Calculated properties

## In₂SbP (101) (I-42d, no. 122)
r2SCAN+rVV10 results
surface energy γ: 0.80 J m⁻²